LAK on r²SCAN geometries gives the nearest metal to an H on metal at an O vacancy holding one H (charge -1; with two electrons trapped on metals) in amorphous In-Zn oxide (In:Zn = 1:5) (remark: such values missed their lab check; a learned potential made the glass; most sites may ionize in a larger cell; most sites are probably less stable than at charge +1) an arithmetic mean of the unsigned ⁶⁷Zn quadrupole couplings C_Q (eQV_zz/h) at 4 such zinc sites of 13.4 MHz, a ⁶⁷Zn C_Q magnitude (min of 4 Zn sites) of 12.4 MHz, a highest absolute value of C_Q(⁶⁷Zn) across 4 Zn-occupied sites of 14.4 MHz and a 1σ scatter of absolute ⁶⁷Zn C_Q values over 4 sites occupied by Zn of 1.0 MHz.
rev-vdW-DF2 predicts that the reaction ScI* → Sc* + I* on Al/Sc-terminated Al3Sc(111) precovered with 13.8 Al per nm² (supercell area of 1.16 nm²) (remark: this method missed its lab check on clean surfaces' barriers; the saddle has no imaginary mode on a rigid slab; the clean surface's value is doubtful) has a difference in gas-referenced transition-state energy between the covered and clean surfaces (covered − clean) of 0.65 eV.
HSE06-D3(BJ)//r²SCAN+rVV10 gives the reaction MoOF4 → MoOF3* + F* at a full inhibitor layer of acetylacetone (enol) (bound by Hacac + OH* → C5H7O2* + H2O; 3.6 per nm²), less one molecule per cell, on a-Al₂O₃ (7.2 OH/nm²) (surface cell area 1.11 nm²) (remark: not checked against measurements; in the adsorbed product the ligand only bridges to the surface; one patch of a glass that a learned potential made; the slab has a lower form) a ΔE, separated reactants → adsorbed products of -1.54 eV.
RPBE gives the clean Ti-terminated TiN(111) surface with an adsorbed Pt_4 cluster (most stable cluster geometry obtained, surface reaction not included) (remark: the same calculation in r2SCAN+rVV10 missed its lab check; a larger cell may hold a lower, longer shape; the slab's magnetism may be an artefact) an energy per atom to break the cluster up completely into isolated adatoms on the surface of 0.08 eV, an E_(N−1) + E_1 − E_N (adsorbed clusters and isolated adatom) of 0.18 eV, an energy per atom above the bulk-metal reference of -1.42 eV, an E_b/n relative to isolated gas-phase atoms (positive = bound) of 6.25 eV and a fragmentation energy into adsorbed clusters of 2 and 2 atoms of 0.26 eV.
detailed balance with unit sticking on optB88-vdW//rev-vdW-DF2 predicts that SiBr2 adsorbed on Si-terminated C54-TiSi2(111) (remark: the same calculation in rev-vdW-DF2 missed its lab check on binding energies; some starts fell apart, so it may be short-lived) has a log10(k_des/s⁻¹) at 200 °C of -3.2, a log10(k_des/s⁻¹) at 300 °C of 0.3 and a log10(k_des/s⁻¹) at 400 °C of 2.7.
rev-vdW-DF2//r²SCAN+rVV10 gives the reaction AsH3(g) → AsH2* + H* (dissociative adsorption) at the two atoms of one dimer (bare Si and bare Si) on clean Si(001)-2×1 having a lone tin atom in the subsurface position just under the site (2.36 nm² supercell) (remark: not checked against measurements) an overall reaction energy, from the separated reactants to the product of -2.23 eV.
rev-vdW-DF2 predicts that Nb on Mo's site beside an adatom of H in free-standing monolayer 2H-MoTe2 (remark: the same atoms are lower as another defect; such values missed their lab check) has an acceptor ionization energy (0/1-) of 1.42 eV, an acceptor level (0/1-) below E_c of -0.31 eV and a (0/-1) transition level referenced to vacuum of -3.66 eV.
B2GP-PLYP-D3(BJ)//ωB97X-D3(BJ) gives the gas-phase dissociative electron attachment e⁻ + Mo(CO)3(NH3) → Mo(CO)2(NH3)⁻ + CO (remark: not checked against measurements) a thermodynamic threshold (T = 0 K) of 1.93 eV.
r²SCAN+rVV10 predicts that one N2 molecule on free-standing monolayer h-BN with a triangular nine-atom hole (six B and three N) whose 9 rim atoms each carry one H (bound by physisorption) has a computed electronic bandgap at the Gamma point (periodic sheet, 96 atoms) of 3.44 eV.
PBE0-D3(BJ) gives the gas-phase reaction GeH3F → GeH2F + H a R(Ge-H_LG) in the reactant, LG = leaving group of 1.524 Å, a Σ(Wiberg-Mayer bond orders) to the leaving ligand of 0.94, a relaxed stretching force constant of the bond being broken of 276 N/m, a QTAIM charge of the leaving ligand in the reactant of -0.33 e and an unrelaxed electronic dissociation energy of 359 kJ mol⁻¹.
transition-state theory on rev-vdW-DF2//r²SCAN+rVV10 gives the reaction SiMe3(NMe2) → C5H14NSi* + H* (by C-H scission, on the surface's metal atoms; SiMe3(NMe2) = (dimethylamino)trimethylsilane) on ruthenium (0001) surface with an ordered (2×2) oxygen adlayer in hcp hollows at 1/4 monolayer coverage (1.01 nm² slab cell, gas phase at 10 Pa) (remark: this method missed its lab check on sticking probabilities) an Arrhenius activation energy for reaction from the adsorbed state (250 °C) of 0.26 eV, a log10 of the rate constant from the adsorbed state in s⁻¹ at 250 °C of 11.4, a base-10 logarithm of the reverse rate coefficient in s⁻¹ at 250 °C of 12.3 and a log10 of the reaction probability per surface collision at 250 °C of -0.1.
B2GP-PLYP-D3(BJ)//ωB97X-D3(BJ) gives the gas-phase dissociative electron attachment e⁻ + PHCl2 → PHCl + Cl⁻ (remark: not checked against measurements) a thermodynamic threshold (T = 0 K) of -0.28 eV.
HSE06 on r²SCAN geometries gives a Ga atom (bonded to 4 O; 3.95 Å from the defect) at an O vacancy holding two H (charge 0; as two H on metals; the missing O was bonded to 1 In and 2 Ga; nearest metals Ga at 1.9 Å, Ga at 2.0 Å, In at 2.2 Å, In at 3.5 Å and Ga at 3.7 Å) in amorphous ternary oxide containing indium and gallium in a mole ratio of 1 to 1 (remark: such values missed their lab check; a learned potential made the glass) a ⁷¹Ga C_Q of 8.8 MHz.
transition-state theory on r²SCAN+rVV10 predicts that the reaction Si-O + HF → Si-F + H-O of one molecule with one Si-O bond in porous organosilicate glass (SiCOH) with two methyl groups to three Si (modelled as Si27C18O45H54) (at one 1.63 Å bond picked as typical, with the attacked Si bonded to 3 O and 1 C, and the leaving O to 2 Si at an angle of 133° to the bond) (remark: not checked against measurements; the glass is a bond-switching model; no tunnelling or back reaction) has a log10 of the attempt frequency in s⁻¹ at 900 °C, including the zero-point energy factor of 12.3.
HSE06 gives an N(Si)2 dangling-bond defect near the Si(001)/Si₂N₂O interface (z = 3.2 Å into amorphous Si₂N₂O, with z = 0 at interface 2) (remark: one site in one model; shallow levels aren't counted) a stable charge state throughout the Si band gap of -1 e.
HSE06 gives oxygen-vacancy–hydrogen complex near the interface of an amorphous HfO₂ film on amorphous In₃GaZn₂O₈ (z = 2.0 Å into amorphous HfO₂, with z = 0 at interface 1) (remark: one site in one model; shallow levels aren't counted; the passivant doesn't stay bonded at the defect; its depth differs with its charge) a thermodynamically stable charge state for all Fermi levels in the gap of amorphous In₃GaZn₂O₈ of 3 e.
HSE06 on r²SCAN+rVV10 geometries predicts that zb-GaN:In with In on 50% of cation sites (0 GPa, Ga₂₄In₂₄N₄₈ quasirandom supercell, single configuration) (remark: not checked against measurements) has an energy difference from the wurtzite phase, E − E_wurtzite of 19.1 meV per formula unit.
B2GP-PLYP-D3(BJ)//ωB97X-D3(BJ) predicts that the gas-phase dissociative ionization e⁻ + CH2tBu → Me2C=CH2⁺ + CH3 + 2 e⁻ (parent molecule: neopentyl radical) (remark: not checked against measurements) has a thermodynamic threshold (T = 0 K) of 9.76 eV.
LDA gives TiO₂ in the rutile structure with Al on 2 of the Ti sites and 1 O site left vacant in 8 formula units (epitaxial (110) film at 50% of the coherent strain on RuO₂, lowest in energy of the configurations tested, space group Cm, referred to ideal rutile axes, a ≤ b) (remark: the same calculation in PBEsol on the r2SCAN+rVV10 structure missed its lab check) an optical dielectric constant ε_opt (E ∥ a) of 5.70, an electronic dielectric constant ε_∞ along b of 5.70 and an ε^∞_cc of 6.55.
r²SCAN + defect scattering theory gives a fluorine substitutional in Cu (Fm3̄m) (remark: another form has nearly the same energy) a Δρ_0/c in the dilute limit of 5.13 μΩ cm per at.%.
r²SCAN ΔSCF predicts that an O atom (neighbours Ga at 1.88 Å (which has 4 O), Zn at 1.98 Å (4 O), Zn at 2.10 Å (4 O), In at 2.25 Å (5 O)) in a-In–Ga–Zn–O with cation ratio In:Ga:Zn = 1:3:6 (defect-free, melt-quenched sample 2) (remark: not checked against measurements; a learned potential made the glass) has a XPS chemical shift ΔE_b of the O 1s level relative to its mean in the defect-free film of 0.46 eV.
HSE06 gives a nitrogen self-interstitial in GaN (charge +1, spin 1, about Cs symmetry, nucleus: N with 4 Ga at 1.91 to 1.96 Å, 2.87 Å from the atom with the most spin, mean of 4 alike) a nitrogen-14 hyperfine interaction tensor eigenvalue closest to zero of 2.52 MHz, a ¹⁴N principal hyperfine coupling constant (middle by magnitude) of 2.55 MHz, an A(¹⁴N) principal value (largest in magnitude) of 5.20 MHz and a core polarisation term of the ¹⁴N isotropic HFCC of -0.74 MHz.
PBE0-D3(BJ) gives the gas-phase reaction Ta(N(CH3)2)5 → TaH(N(CH3)2)4 + CH3NCH2 a TS imaginary mode frequency (absolute value) of 163 cm^-1, a length of the breaking C-H bond in the transition state of 2.058 Å, a length of the breaking Ta-N bond in the transition state of 2.52 Å and a length of the forming Ta-H bond in the transition state of 1.836 Å.
r²SCAN gives interstitial H in a-InGaZnO₄ cooled at a rate of 3 K ps⁻¹ (+1 charge state, OH with O bonded to Zn×2 (1.97/2.05 Å) and In (2.23 Å), d(H···O) = 1.77 Å to the next O) (remark: a learned potential made the glass; this method's wavenumbers just missed their lab check) a harmonic ν(O-H) of 3271 cm^-1, a R_O-H of 0.988 Å and a Bader charge of the hydrogen atom of 0.59 e.